Computed values

crystal  case  functional  total spin population on the Al atoms [electrons]  total spin population on the Ni atoms [electrons]  total spin population on the O atoms [electrons]
alpha-Al2O3  Ni_{i}, q = +1, S = 1/2, approximately Ci symmetry  DD-PBE0 on HSE06 geometries  -0.01  0.92  0.09